Calculated properties

Compound	System	Functional	Remark	E_vac(modified) − E_vac(unmodified), each relative to the potential deep in the slab [eV]
initially clean m-HfO₂(001) with 11.4 HBr/nm² adsorbed (rearranged structure)	1.05 nm² cell	HSE06//r2SCAN+rVV10	a rebuilt layer, which a real surface needn't reach	0.64